Computed values

At the optB88-vdW level, a (1 0 1)-oriented surface of Ca-Pd-Ag compound Ca5PdAg4 (P4/mmm) (14.1 Å film) (remark: doubtful: it includes the strain energy of another functional's geometry) shows a surface energy per unit area of 0.91 J m-2. At the r2SCAN level, a (1 0 0)-oriented surface of Ta-Co compound Ta5Co (C2/m) (4.8 Å film) (remark: doubtful: it includes the strain energy of another functional's geometry) shows a surface energy per unit area of 2.93 J m-2. At the vdW-DF3-opt2 level, the (010) surface of V5Co (Cmmm) (12.2 Å film) (remark: doubtful: it includes the strain energy of another functional's geometry) shows a surface energy per unit area of 3.20 J m-2. According to HSE06, a (1 0 0)-oriented surface of Sc-Pt-In compound ScPtIn2 (I4/mmm) (4.5 Å film) (remark: doubtful: it includes the strain energy of another functional's geometry) has a surface energy per unit area of 0.98 J m-2. According to r2SCAN, a (11-20)-oriented surface of YMnC2 (yttrium manganese carbide) (P63/mmc) (5.0 Å film) (remark: doubtful: it includes the strain energy of another functional's geometry) has a surface energy per unit area of 1.92 J m-2. At the HSE12s level, a (10-10)-oriented surface of MgIn2As2 (magnesium indium arsenide) (P63/mmc) (10.5 Å film) (remark: doubtful: it includes the strain energy of another functional's geometry) shows a surface energy per unit area of 1.02 J m-2. According to BEEF-vdW, a (0 1 0)-oriented surface of Sr-Mg-Au compound SrMgAu (Pnma) (6.7 Å film) (remark: doubtful: it includes the strain energy of another functional's geometry) has a surface energy per unit area of 0.67 J m-2. According to r2SCAN, a (1 0 0)-oriented surface of YIrSi3 (yttrium iridium silicide) (I4mm) (8.3 Å film) has a surface energy per unit area of 1.31 J m-2. According to MS-B86bl, a (11-20)-oriented surface of MgHg3ZnTe5 (magnesium mercury zinc telluride) (R3m) (9.1 Å film) (remark: doubtful: it includes the strain energy of another functional's geometry) has a surface energy per unit area of 0.11 J m-2. According to PBEsol, a (0 1 0)-oriented surface of Ta-W-Mo compound Ta3W3Mo2 (Immm) (11.3 Å film) has a surface energy per unit area of 3.17 J m-2. According to PBEsol, a (0 0 1)-oriented surface of Bi3GaO6 (bismuth gallium oxide) (P21/c) (12.2 Å film) (remark: doubtful: the cells may differ in a second way, such as a distortion that only some of them made, so their differences needn't come from the stated change) has a surface energy per unit area of 0.68 J m-2. According to SOGGA, a (0 0 1)-oriented surface of Sr-Cu-Sn compound SrCuSn2 (Cmcm) (9.0 Å film) (remark: doubtful: it includes the strain energy of another functional's geometry) has a surface energy per unit area of 0.82 J m-2. According to PET-OMat-S (machine-learned potential), a (1 0 1)-oriented surface of V-Pt compound V8Pt (I4/mmm) (8.6 Å film) has a surface energy per unit area of 2.59 J m-2. According to LDA, a hcp hafnium(0001) slab (P63/mmc) (12.5 Å film) has a surface energy per unit area of 1.94 J m-2. According to r2SCAN, a (1 0 0)-oriented surface of UMoC2 (uranium molybdenum carbide) (Pnma) (11.2 Å film) has a surface energy per unit area of 3.45 J m-2. According to LDA, the (001) surface of KAsF6 (C2/m) (8.4 Å film) (remark: doubtful: it includes the strain energy of another functional's geometry) has a surface energy per unit area of 0.06 J m-2. At the SevenNet-l3i5 (machine-learned potential) level, a Eu2PI(11-20) slab (R-3m) (6.4 Å film) shows a surface energy per unit area of 0.64 J m-2. According to HSE06, the (0001) surface of Ta4Mo3 (R-3m) (13.1 Å film) (remark: doubtful: it includes the strain energy of another functional's geometry) has a surface energy per unit area of 3.10 J m-2. According to r2SCAN+SOC, a (10-10)-oriented surface of Ti-Ni-Al compound Ti2NiAl3 (P63/mmc) (4.4 Å film) (remark: doubtful: it includes the strain energy of another functional's geometry) has a surface energy per unit area of 1.86 J m-2. According to HSE06, a BeGeN2(1 0 0) slab (Pna21) (5.1 Å film) has a surface energy per unit area of 1.79 J m-2. At the HISS level, the (001) surface of YCo2In (Pmma) (7.1 Å film) (remark: doubtful: it includes the strain energy of another functional's geometry) shows a surface energy per unit area of 1.00 J m-2. According to PET-OMAD-S (machine-learned potential), a (0 1 0)-oriented surface of Ti-Mo compound TiMo3 (Cmmm) (6.7 Å film) has a surface energy per unit area of 2.71 J m-2. At the r2SCAN level, a Ba2N2At(0 1 0) slab (C2/c) (4.4 Å film) shows a surface energy per unit area of 0.43 J m-2. At the BEEF-vdW level, a Ni3Sb2As2(0 1 0) slab (P21/c) (15.9 Å film) (remark: doubtful: it includes the strain energy of another functional's geometry) shows a surface energy per unit area of 0.78 J m-2. At the HSE06 level, a (1 1 0)-oriented surface of Hf-Ta-Ru compound Hf2TaRu (P4/mmm) (6.8 Å film) (remark: doubtful: it includes the strain energy of another functional's geometry) shows a surface energy per unit area of 2.25 J m-2. At the mBEEF level, a (0001)-oriented surface of Nb3N2 (niobium nitride) (R-3c) (10.3 Å film) (remark: doubtful: it includes the strain energy of another functional's geometry) shows a surface energy per unit area of 2.34 J m-2. According to r2SCAN, a (0 1 0)-oriented surface of Sr-Au-Cu compound Sr2AuCu (P21/m) (6.7 Å film) has a surface energy per unit area of 0.64 J m-2. At the r2SCAN level, a (0 1 0)-oriented surface of Ba-Zn-Ga compound BaZnGa (Pnma) (9.7 Å film) shows a surface energy per unit area of 0.48 J m-2. According to r2SCAN, a (0 0 1)-oriented surface of Au3Sn2Ge2 (gold tin germanide) (C2/m) (6.2 Å film) has a surface energy per unit area of 0.59 J m-2. According to MACE-MPA-0 (machine-learned potential), a Mn2Zr2CGe2(1 0 0) slab (I4/mmm) (3.8 Å film) has a surface energy per unit area of 1.66 J m-2. According to PET-OMat-S (machine-learned potential), the (100) surface of FePtNi2 (I4/mmm) (5.5 Å film) has a surface energy per unit area of 2.21 J m-2. According to HSE03, the (10-10) surface of Pd6Ge2As (P-62m) (5.9 Å film) (remark: doubtful: it includes the strain energy of another functional's geometry) has a surface energy per unit area of 1.35 J m-2.